Computed values

Mg₄ScSe₅(100) slab (I4/mmm), film thickness 7.7 Å / MGGAC / work function: 3.09 eV
Al₂C(11-20) slab (P-3m1), film thickness 7.7 Å / DFT-HSE06 / work function: 4.69 eV
Sc₂Cu₂Zn₃(100) slab (C2/m), film thickness 4.2 Å / DFT-PBEsol / work function: 3.52 eV
Heusler ScPd₂Al(110) slab (Fm-3m), film thickness 6.7 Å / r2SCAN+SOC / work function: 4.09 eV
SrZn₂Sn₂(100) slab (P2₁/m), film thickness 9.4 Å / r2SCAN+rVV10 / work function: 3.83 eV
InAl₂C(10-10) slab (P6₃/mmc), film thickness 5.4 Å / DFT-HSE06 / work function: 4.15 eV
YNi₂Al₂(100) slab (I4/mmm), film thickness 3.9 Å / DFT-r2SCAN / work function: 4.06 eV
Pd₄Au₃Al(100) slab (I4/mmm), film thickness 4.1 Å / r2SCAN+D3(BJ) / work function: 5.14 eV